Calculated properties

crystal, symmetry, system, method, remark, result, measured
Cs, Im-3m, -, LDA, -, "near-Fermi-level density of states (DOS, window half-width ≈ 0.2 eV) 1.287 states/eV per atom; average Fermi velocity 5.494 10⁵ m/s", -
Ge3SiC2, "P3m1, no. 156", under an applied pressure of 0.5 GPa, LDA, -, "near-Fermi-level density of states (DOS, window half-width ≈ 0.2 eV) 0.295 states/eV per atom", -
Ca, "Fm-3m, no. 225", under an applied pressure of 8 GPa, PBEsol+D3(BJ), -, "near-Fermi-level density of states (DOS, window half-width ≈ 0.2 eV) 0.754 states/eV per atom; average Fermi velocity 2.516 10⁵ m/s; G_H 13.08 GPa; polycrystalline Young's modulus (Hill) 35.64 GPa; elastic stiffness constant C11 48.01 GPa; elastic stiffness constant C12 40.48 GPa", "Ca (fcc, Fm-3m) at ambient pressure: shear modulus = 7.36 GPa (298 K, annealed), Young's modulus = 20 GPa"
Heusler MnCo2Sb, "Fm-3m, no. 225", -, r²SCAN, doubtful, "near-Fermi-level density of states (DOS, window half-width ≈ 0.2 eV) 0.189 states/eV per atom; spin polarization P close to the Fermi level 99.95 %", -
Cu3Pt3Co, "Imm2, no. 44", "under biaxial strain of +2.25% in the (001) plane, other dimensions fixed", GGA-PBEsol, -, "near-Fermi-level density of states (DOS, window half-width ≈ 0.2 eV) 1.219 states/eV per atom; spin polarization P close to the Fermi level -42.37 %; largest local magnetic moment (spin contribution) 1.787 Bohr magnetons; elastic strain energy 17.27 meV/atom; mean in-plane stress (negative in compression) 9.223 GPa", -
HgSnSeTe, P-6m2, -, r2SCAN+rVV10, -, "near-Fermi-level density of states (DOS, window half-width ≈ 0.2 eV) 0.314 states/eV per atom", -
NaTl-type InLi, -, -, GGA-PBE, -, "near-Fermi-level density of states (DOS, window half-width ≈ 0.2 eV) 0.208 states/eV per atom; average Fermi velocity 6.284 10⁵ m/s", -
AuSbPBr, P3m1, -, PBE+D3(BJ), -, "near-Fermi-level density of states (DOS, window half-width ≈ 0.2 eV) 0.381 states/eV per atom", -
NbMoSe4, P-6m2, -, LDA, -, "near-Fermi-level density of states (DOS, window half-width ≈ 0.2 eV) 0.489 states/eV per atom", -
VW2HfN2, "P4mm, no. 99", under an applied pressure of 6 GPa, LDA, -, "near-Fermi-level density of states (DOS, window half-width ≈ 0.2 eV) 0.420 states/eV per atom", -
CaF2-type Al2Pt, -, +2% (001) biaxial strain, MS2, -, "near-Fermi-level density of states (DOS, window half-width ≈ 0.2 eV) 0.393 states/eV per atom; average Fermi velocity 9.947 10⁵ m/s", -
NbVC2, "P4/mmm, no. 123", -, GGA-PBE, -, "near-Fermi-level density of states (DOS, window half-width ≈ 0.2 eV) 0.526 states/eV per atom; average Fermi velocity 4.974 10⁵ m/s; G_H 204.4 GPa; polycrystalline Young's modulus (Hill) 498.3 GPa; elastic stiffness constant C11 558.5 GPa; elastic stiffness constant C12 208.2 GPa", -
Bi2Cu2AgNi3, "Pmm2, no. 25", "uniaxially strained by -2.4% along [010], zero transverse strain", GGA-PBE, -, "near-Fermi-level density of states (DOS, window half-width ≈ 0.2 eV) 0.602 states/eV per atom; elastic strain energy 3.542 meV/atom; applied uniaxial stress (σ > 0 for tension) -2.857 GPa", -
LuCu2Li, Fm-3m, on the lattice of LuCu2In, revPBE, -, "near-Fermi-level density of states (DOS, window half-width ≈ 0.2 eV) 0.685 states/eV per atom; average Fermi velocity 5.453 10⁵ m/s", -
TiYO3, "Pm-3m, no. 221", -, GGA-PBEsol, -, "near-Fermi-level density of states (DOS, window half-width ≈ 0.2 eV) 0.365 states/eV per atom", -
V2Ti3CN4, "R-3m, no. 166", +2.4% [11-20] uniaxial strain, revPBE, -, "near-Fermi-level density of states (DOS, window half-width ≈ 0.2 eV) 0.501 states/eV per atom", -